## orthorhombic La3As2P (Immm, No. 71)
r2SCAN+rVV10 results
incompressibility: 74 GPa